VSbF10 (P-1, #2) by HSE06 hybrid DFT => calculated direct band gap 4.59 eV, calculated band gap with SOC 4.59 eV, calculated min. direct gap (incl. SOC) 4.59 eV
Pt5CaSb2 (Immm, #71) by r2SCAN meta-GGA => interband part of Im ε(ω) at a photon energy of 0.5 eV 62, interband part of Im ε(ω) at a photon energy of 0.75 eV 50, interband part of Im ε(ω) at a photon energy of 1 eV 35, interband part of Im ε(ω) at a photon energy of 1.25 eV 28, interband part of Im ε(ω) at a photon energy of 1.5 eV 22, interband part of Im ε(ω) at a photon energy of 2 eV 18
Al8Ni4Zr (I4/mmm, #139) by r2SCAN meta-GGA => unscreened free-electron (Drude) plasma energy 4.05 eV, lowest unscreened intraband plasma energy over electric-field directions 3.97 eV, lowest plasmon energy 18.07 eV, localized surface plasmon resonance quality factor −ε1/ε2 at 633 nm 0.10, solar absorptance αs (opaque) 41 %, daylight transmittance of a 10 nm film 27 %
(H3O)I·2H2O (Cc) by r2SCAN+rVV10 => electron DOS effective mass 0.35 m_e, NC (300 K) 5.2e+18 cm^-3, gap to the next-higher conduction band 1.07 eV, hole mass 1.7 m_e, m*_DOS,h 10 m_e, effective density of states at the valence band edge at room temperature 8e+20 cm^-3
Ga4In3MgSr2 (P-4m2, #115) by r2SCAN meta-GGA => L* (CIELAB colour) 81, colour parameter a* 1, color parameter b* 0.00, C*ab 1
Ir3Ni2Mg3B (P-62m, #189) by r2SCAN meta-GGA => absorption cross section per particle volume (C_abs/V) for a small sphere immersed in water, 400 to 700 nm 16 μm²/μm³, absorption cross section per particle volume (C_abs/V) for a small sphere immersed in water, 700 to 1350 nm 6.4 μm²/μm³
type-V clathrate Si (P63/mmc) by r2SCAN meta-GGA => per-atom electron population of the occupied Si(3p) states 2.8, DOS-weighted average of E − E_VBM over occupied Si 3p states -2.70 eV
V3Fe3Al2 (R3m) by r2SCAN meta-GGA => V/N 12.1 Å³/atom